- CoNi2AuAl4 in R-3m: r²SCAN Ni quadrupolar coupling constant C_Q (absolute value) 3.94 MHz, position of the highest-frequency peak in the nickel NQR spectrum 1.97 MHz
- Cr4InGeN2 in P-6m2: r²SCAN Ge quadrupolar coupling constant C_Q (absolute value) 73.0 MHz, position of the highest-frequency peak in the germanium NQR spectrum 12.2 MHz, electric field gradient (EFG) V_zz at nitrogen nuclei 0.13 ×10²¹ V/m², EFG asymmetry parameter η at the N site 0.00, N quadrupolar coupling constant C_Q (absolute value) 0.064 MHz, position of the highest-frequency peak in the nitrogen NQR spectrum 0.048 MHz
- EuTc(PO4)2 in C2/m: r²SCAN Tc quadrupolar coupling constant C_Q (absolute value) 17.0 MHz, position of the highest-frequency peak in the technetium NQR spectrum 2.83 MHz, electric field gradient (EFG) V_zz at phosphorus nuclei -2.38 ×10²¹ V/m², EFG asymmetry parameter η at the P site 0.13
- Au5Zn2Al in Pbam: r²SCAN Al quadrupolar coupling constant C_Q (absolute value) 4.85 MHz, position of the highest-frequency peak in the aluminum NQR spectrum 1.45 MHz